Computed values

SiMe3F adsorbed on bare Ir(111) (coverage 0.98 per nm², intact) was studied in r2SCAN+rVV10, where its d_min(F_ads-Ir_surf) equals 2.58 Å and its largest change in Si-F bond length on adsorption equals 0.024 Å.